DFT results

## monoclinic Cs$_{2}$BaMg$_{2}$S$_{4}$ (space group C2/m)
r²SCAN+D3(BJ)-ATM results
formation energy: -1.81 eV per atom

## hexagonal Ti$_{2}$Cd (space group P6$_{3}$/mmc)
hybrid DFT (HSE06) results
DOS within ~0.2 eV of E$_{F}$: 0.352 states/eV per atom
spin polarisation of the electronic states near the Fermi level: 28.76 %
maximum atom-resolved spin moment: 1.374 Bohr magnetons

## In4Al2As3P3 (space group P3m1)
PET-OMat-S (machine-learned potential) results
incompressibility: 58 GPa

## tetragonal CsCaP (space group P4/nmm)
BEEF-vdW results
elastic stiffness constant C$_{13}$: 12.84 GPa
elastic stiffness constant C$_{33}$: 28.75 GPa
elastic stiffness constant C$_{44}$: 7.11 GPa
isotropic Poisson ratio (VRH): 0.260
longitudinal sound speed in the polycrystalline material: 3.388 km/s
aggregate shear-wave velocity V$_{S}$: 1.929 km/s